SiO₂ (amorphous), one H2O molecule, closest guest–host pair H···O at 1.71 Å, in one cell's bottleneck, bounded by a ring of 11 Si plus 11 O and centred 2.18 Å from the nearest atom of the glass without the guest
functional: r2SCAN+rVV10
remark: a learned potential made the glass; a lower path may be missing; the top is approximate, as no saddle converged
length of the diffusive jump over the energy barrier: 4.1 Å
largest shift in position of a glass atom from before to after the hop: 0.3 Å
energy barrier for that single jump from its higher-energy side at coarser settings: 0.28 eV
migration energy Em for that individual jump from its deeper side, computed with coarser settings: 0.59 eV